DFT results

| crystal | symmetry | case | theory | remark | result |
|---|---|---|---|---|---|
| wurtzite AlN | - | Fe at an interstitial site, defect conc. 1E20/cm³, zero charge, 2 unpaired e⁻ | HSE06 (partly with r²SCAN force constants) + T-matrix and Boltzmann transport | the same calculation in r2SCAN missed its lab check; leaves out scattering by the defect's spin or reorientation | 300 K lattice thermal conductivity k_⊥c 143 W/mK; lattice contribution to the thermal conductivity in the c direction at room temperature 142 W/mK |
| amorphous SiC:H dielectric whose H atomic fraction is 42% (represented by Si40C44H60) | - | reaction Si-C + HF → Si-F + H-C of one molecule with one Si-C bond, for cleavage of one typical Si–C bond of length 1.92 Å, Si center bound to 4 C, departing C bound to 2 H and 2 Si, angles at C of 103°, 109° and 120° to the bond | rev-vdW-DF2 on r²SCAN+rVV10 geometries | not checked against measurements; the glass is a bond-switching model | initial-state energy (molecule next to the bond) referenced to the free gas and the bare glass 0.54 eV |
| the reaction NbBr5(g) + 13/4 SiH3N(CH3)2(g) → NbSi2(s) + 5/4 SiBr4(g) + 13/4 CH3NCH2(g) + 13/2 H2(g) | - | - | optB88-vdW//rev-vdW-DF2 | this method missed its lab check, putting depositions too far uphill | ΔE_rxn (electronic) 3.31 eV; Gibbs free energy change at 200 °C for gaseous reactants and products each at 1 bar -1.23 eV; Gibbs free energy change at 300 °C for gaseous reactants and products each at 1 bar -2.01 eV; Gibbs free energy change at 400 °C for gaseous reactants and products each at 1 bar -2.81 eV |
| Hf0.5Zr0.5O2 (orthorhombic, (100) orientation) on SiO2 (amorphous) | - | Zr atom (bonded to 7 O at 2.06 to 2.39 Å and 1 H at 2.15 Å; bonded to the added H; 6.1 Å into the orthorhombic Hf0.5Zr0.5O2 from the interface) at interstitial H (charge -1; 4.1 Å into the orthorhombic Hf0.5Zr0.5O2 from the interface) in a stack | r²SCAN ΔSCF on HSE06 geometries | atoms' shifts narrowly missed their lab check; one small model of the interface; the alloy is an ordered stand-in | core-level Zr 3d binding-energy shift (relative to the mean line inside the orthorhombic Hf0.5Zr0.5O2 without the defect) -0.14 eV |
| aqueous [VO(O2)(H2O)4]⁺ | - | distorted pentagonal bipyramidal, singlet, ligand bound by 2 O; ligand, in any protonation state: peroxide | B3LYP-D4/C-PCM with no outer waters | - | bond distance d(O–H) for the H with the most positive atomic charge 0.972 Å; zero-point energy correction 290.7 kJ mol⁻¹; CN_V 7 |
| amorphous Al2O3 surface with an OH density of 7.2 nm⁻² | - | reaction Mo(cht)(CO)3 → Mo(cht)(CO)2* + CO (Mo(cht)(CO)3 = tricarbonyl(cycloheptatriene)molybdenum), surface cell area 1.11 nm² | optB88-vdW//r²SCAN+rVV10 | r2SCAN+rVV10 missed its lab check on barriers; one patch of a glass that a learned potential made; the slab has a lower form | E_TS − E_IS, with the adsorbed state as initial state (IS) 1.42 eV; saddle-point energy relative to the isolated reactants 0.15 eV |
| isolated Xe⁰–Au⁰ atom pair | - | lowest potential curve found, separated-atom asymptote set to zero | scalar-relativistic r²SCAN | not checked against measurements | interatomic potential energy U(r) at r = 1.5 Å 40.81 eV; interatomic potential energy U(r) at r = 1.6 Å 26.78 eV; interatomic potential energy U(r) at r = 1.8 Å 11.29 eV; interatomic potential energy U(r) at r = 2 Å 4.489 eV; interatomic potential energy U(r) at r = 2.2 Å 1.601 eV; interatomic potential energy U(r) at r = 2.4 Å 0.443 eV |
| scission of surface-bound Zn(C2H5)F into surface-bound ZnF and C2H5 on Ir(111) | - | - | RPBE//rev-vdW-DF2 | this method puts whole depositions too far uphill | energy change of the surface reaction, each species adsorbed on its own -0.71 eV |
| O-deficient site (V_O) with added H close to the a-HfO2/a-InGaZn4O7 interface | - | depth in a-InGaZn4O7 = 0.6 Å, relative to interface 1 | HSE06 | one site in one model; one charge is only metastable; the glass itself may hold the carrier; the passivant doesn't stay bonded at the defect; a nearby site is lower; a lower state of another sort isn't counted; includes a wider rearrangement of the stack; its depth differs with its charge; this method missed its lab check | Fermi level above the amorphous InGaZn4O7 VBM at which charge states +3 and +1 have equal formation energy 3.24 eV |
| single W atom on unsupported pristine trigonal-prismatic (1H) monolayer WSe2 at 2% equibiaxial tensile strain | - | as-landed position, N_sheet = 81 with PBC | r²SCAN+rVV10 | - | ε_HOMO relative to E_vac on the atom's side -4.61 eV; LUMO energy relative to the vacuum level on the atom's side -4.11 eV |
| RhSi | Pnma | randomly placed Si atoms on Rh sites, 12.0 per 100 lattice sites, or 24% of the Rh sites, atoms at rest, averaged over directions | r²SCAN + Kubo-Greenwood on PBEsol geometries | not checked against measurements; the host has few or slow carriers, so it may be off severalfold; a cell changed shape, which a film might not allow | residual resistivity ρ_0 286 μΩ cm; ratio of residual resistivity ρ_0 to defect content 24 μΩ cm per % of sites |
| Ir atom occupying an Ru site in amorphous Ru72B28 | - | mean value over the sites sampled | PBEsol on r²SCAN geometries | not checked against measurements; a learned potential made the glass | site-substitution energy against elemental bulk Ir and Ru -0.09 eV |
| GB diffusion of Pt in fcc Cu, Σ9 (221)[1-10] symmetric tilt boundary | - | - | PBEsol | the same calculation in r2SCAN missed its lab check; may depend on the cell's width | activation energy difference relative to bulk diffusion, along the easiest direction -1.26 eV; activation energy in the easiest direction minus the bulk value, plus the segregation energy -1.36 eV |
| zinc-blende InP | F-43m | Te on P's site, charge +1, no free-carrier scattering, 1e20 defects/cm³ | PBEsol (partly with r²SCAN force constants) + T-matrix and Boltzmann transport | the same calculation in r2SCAN missed its lab check on dopants that give free carriers; the defect's scattering is probably a little low | lattice thermal conductivity κ_L at 200 K 30.9 W/mK; lattice thermal conductivity κ_L at 400 K 16.7 W/mK; lattice thermal conductivity κ_L at 600 K 11.2 W/mK |
| (010) surface of β-Ga2O3, hydroxylated with 5.8 terminal and 5.8 bridging OH groups per nm², following adsorption of 4.4 HF per nm² | - | 1.37 nm² supercell | r²SCAN+rVV10 | - | Bader charge state (average net charge) of newly added H attached to 1 O 0.62 e; average H–O distance for added H with 1 bonded O neighbours 1.003 Å |
| isolated O⁰–Xe⁰ atom pair | - | lowest unrestricted SCF solution located | scalar-relativistic r²SCAN | - | number of unpaired electrons (n_α − n_β) at r = 1.8 Å 0.00; number of unpaired electrons (n_α − n_β) at r = 2 Å 0.00; number of unpaired electrons (n_α − n_β) at r = 2.2 Å 2; number of unpaired electrons (n_α − n_β) at r = 2.4 Å 2; number of unpaired electrons (n_α − n_β) at r = 2.6 Å 2; number of unpaired electrons (n_α − n_β) at r = 2.8 Å 2 |
| a rearranged form of amorphous SiO2 with F, after adsorbing 4.1 HF per nm² | - | 1.45 nm² cell | r²SCAN+rVV10 | a rebuilt layer, which a real surface needn't reach; one patch of a glass that a learned potential made | Q_Bader (mean, before modification) of surface O that ends up bonded to 1 added H -1.68 e; avg. Bader partial charge, surface O carrying 1 added H, after modification -1.48 e; d_bb(O–Si), mean over intact back bonds, before modification, surface O bonded to 1 added H 1.614 Å; final mean length of surviving O–Si back bonds at surface O coordinated by 1 added H 1.614 Å |
| (001)-oriented monoclinic ZrO2 on amorphous SiO2 | - | O atom (bonded to 2 Zr at 1.93 to 1.95 Å with an angle of 155°; 0.7 Å into the monoclinic ZrO2 from the interface) in a stack | r²SCAN ΔSCF on HSE06 geometries | atoms' shifts narrowly missed their lab check; one small model of the interface | E_B(O 1s) − mean E_B(O 1s, monoclinic ZrO2 interior) -0.45 eV |
| layered hexagonal (held flat) AlN with O on 6.25% of the anion sites and compensating vacancies on 2.08% of the cation sites | - | stress-free, Al47N45O3 cell | HSE06 on r²SCAN+rVV10 geometries | not checked against measurements | valence-band maximum relative to that of the wurtzite phase, aligned at the anions 0.21 eV; CBM offset from the wurtzite phase with alignment at the anions 0.35 eV |
| Si(100)-(2×1) surface made up of H–Si–Si–OH dimers with all OH groups on one side of the row | - | band of the bend of OH bonded to Si (one mode per cell) at the reacting site after the step O-H* + MoO2Cl2 → O-MoO2Cl* + HCl, 1.2 nm² surface cell | rev-vdW-DF2 | not checked against measurements; the product may have lower forms | infrared intensity per cell for polarization perpendicular to the surface 100 km/mol |
| β-Si3N4(0001) with NH2 and NH coverages of 6.0 and 6.0 nm⁻² | - | band of the antisymmetric N-H stretch of hydrogen-bonded NH2 bonded to Si (one mode per cell) at the reacting site after the step Mo(CO)6 → Mo(CO)5* + CO, 1.5 nm² surface cell | rev-vdW-DF2 | such values missed their lab check in r2SCAN+rVV10; the product may have lower forms | vibrational frequency in the harmonic approximation 3500 cm⁻¹ |
| a-In–Ga–Zn–O with cation ratio In:Ga:Zn = 4:1:1 | - | In atom (neighbours O at 2.10, 2.11, 2.13 and 2.31 Å; H at 1.82 and 2.29 Å; nearest metal In at 3.17 Å; 1.82 Å from the defect) at an O vacancy holding two H (charge 0; as two H on metals; the missing O was bonded to 3 In and 1 Zn; nearest metals In at 2.1 Å, In at 2.1 Å, In at 2.1 Å, In at 3.3 Å and In at 3.8 Å) | LAK on r²SCAN geometries | such values missed their lab check, which had only other elements; a learned potential made the glass; includes a lasting rearrangement of the glass | ¹¹⁵In nuclear quadrupole coupling constant (C_Q) -233 MHz; η (EFG) 0.45 |
| the reaction CH3NH* → CH2NH* + H* on Ru(10-15) | - | - | harmonic transition-state theory on RPBE//rev-vdW-DF2 | - | log₁₀ of the forward rate constant k_f (s⁻¹) at 200 °C 7.2; log₁₀ of the forward rate constant k_f (s⁻¹) at 300 °C 8.2; log₁₀ of the forward rate constant k_f (s⁻¹) at 400 °C 8.9; log10 k_b (s⁻¹ per site, unit coverages) at 300 °C 7.0 |
| a free-standing (100) film of 5 cation layers cut from antipolar orthorhombic (Pbca) Hf0.5Zr0.5O2 | - | indexed on a 10.0 × 5.2 × 5.1 Å cell, Hf and Zr in alternate planes, bare | r²SCAN+rVV10 | not checked against measurements | average cation Bader charge in cation layer 1 (counted from the surface with the higher vacuum level) 2.58 e; average cation Bader charge in cation layer 2 (counted from the surface with the higher vacuum level) 2.65 e; average cation Bader charge in cation layer 3 (counted from the surface with the higher vacuum level) 2.67 e; average cation Bader charge in cation layer 4 (counted from the surface with the higher vacuum level) 2.66 e; average cation Bader charge in cation layer 5 (counted from the surface with the higher vacuum level) 2.58 e |
| ferroelectric LiTaO3 | R3c | Mo at an interstitial site | DD-RSH-CAM | a lower state may be missing; the guest may have taken a host atom's site; this method missed its lab check on levels | zero-phonon energy for electron capture at a centre of charge +5 3.41 eV; relaxation energy E_rel (electron capture, initial charge +5) 1.22 eV; average phonon energy for electron capture in charge state +5 84 meV; Huang–Rhys factor (lower bound) for electron capture in the +5 charge state 14.5; classical nonradiative multiphonon (NMP) barrier for electron capture in charge state +5 0.99 eV; luminescence peak if a centre of charge +5 captures an electron radiatively 2.19 eV |
| coherent interface of Al(111) with Ti-terminated TiN(111) | - | 1:1 coincidence cell, rotation angle 0°, TiN strained by -5.6% and -5.6% | r²SCAN | not checked against measurements; an idealized interface; the partner is strained, as a thick film wouldn't be | cleavage energy within the Al, with the interfacial Al layer remaining attached 1.93 J/m2 |
| clean Cr2O3(01-12) slab | - | reaction Cr* + Hacac(g) → Cr(acac)* + H* (on O) at a top Cr atom (originally bonded to 5 O), 1.32 nm² supercell | r²SCAN+rVV10 | not checked against measurements | ΔE_rxn for the ligand-uptake step -2.68 eV |
| WC | P-6m2 | self-supporting film (orientation (11-20), thickness 1.75 nm), 12-layer slab at 300 K, current in the [0001] direction | PBEsol + non-self-consistent spin-orbit coupling on rescaled r²SCAN geometries | not checked against measurements; functionals differ widely on its moments | ballistic conductance per unit width G/W 8.16 G₀/nm; ballistic Landauer conductance per cross-sectional area G/A 0.363 ×10¹⁵ S/m²; Sharvin conductance per unit area relative to the bulk value 1.52; bulk-normalized conductivity (CRTA, same τ as bulk) 1.06 |
| bare (110)-oriented tungsten surface | - | ordered monolayer of the phosphonic acid C10H6F17O3P (R-PO(OH)2 → RPO3* + H2, R = 1H,1H,2H,2H-perfluorodecyl) | BEEF-vdW on rev-vdW-DF2 geometries | this kind of calculation missed its lab check | most favourable monolayer density in terms of energy per molecule (of 2.36, 2.83 and 3.54) 3.54 molecules/nm² |
| B(CH3)3 + AlCl3 → BCl(CH3)2 + Al(CH3)Cl2 (gas-phase ligand exchange) | - | - | ωB97X-D3(BJ) | - | internuclear separation of the reacting B–C bond in the first reactant 1.58 Å; Mayer bond order of the reacting B-C bond in the first reactant 1.19; Hirshfeld partial charge on the B atom of the first reactant 0.20 e; d(Al–Cl) of the reacting bond in the second reactant 2.07 Å; second-reactant Mayer bond order for the Al–Cl bond that undergoes reaction 1.27; Hirshfeld atomic charge q(Al) in the second reactant 0.54 e |
| amorphous InGaZnO4 | - | Ga atom (bonded to 5 O; 3.83 Å from the defect) at an O vacancy (charge +2; the missing O was bonded to 1 In, 1 Ga and 1 Zn; nearest metals In at 2.1 Å, Ga at 2.3 Å, Zn at 2.4 Å, In at 3.0 Å and In at 3.4 Å) | LAK on r²SCAN geometries | such values missed their lab check; a learned potential made the glass; the sign means little, as η is near 1 | ⁷¹Ga QCC (C_Q) -24.4 MHz |
| alpha-GaN | - | complex of a B atom occupying a Ga lattice site and a N self-interstitial, charge +1, spin 1, about Cs symmetry, nucleus: N with 1 N at 1.27 Å and 2 Ga at 1.96 Å, part of the defect, 1.27 Å from the atom with the most spin | DD-PBE0 on HSE06 geometries | - | ¹⁴N isotropic hyperfine coupling constant 9.97 MHz; b(¹⁴N) in A∥ = a + 2b 12.2 MHz; ¹⁴N nuclear quadrupole coupling constant 0.97 MHz; net spin within the atom's Voronoi cell 0.747 electrons |